According to r2SCAN, Cl segregated at the Σ3 (112)[1-10] symmetric tilt grain boundary in fcc Cu (solute coverage of one atom per 0.63 nm²) (remark: this method missed its lab check) has a solute binding energy at the most stable site relative to a substitutional site in bulk Cu, negative if bound of -0.67 eV.